Q: What does HSE12 give for a neutral Nb antisite on the Mo site (NbMo) (next to 6 Se) in a sheet of NbMo₂SSe₅ (supercell size: 27 atoms)?
A: The density of electronic states g(E) within roughly 0.4 eV on either side of the Fermi level is 0.149 states/eV per atom.

Task: estimate the r2SCAN+SOC result for a neutral S monovacancy (VS) (site 1 of 2) in BaHf₄S₈ in R-3m (supercell size: 26 atoms).
Answer: density of electronic states g(E) within roughly 0.4 eV on either side of the Fermi level 0.410 states/eV per atom

Q: What does optB88-vdW give for HfSTe in P-3m1 (remark: doubtful)?
A: The density of electronic states g(E) within roughly 0.4 eV on either side of the Fermi level is 0.253 states/eV per atom.

Task: estimate the HSE06 result for YOs₂Si₂ in I4/mmm.
Answer: density of electronic states g(E) within roughly 0.4 eV on either side of the Fermi level 0.427 states/eV per atom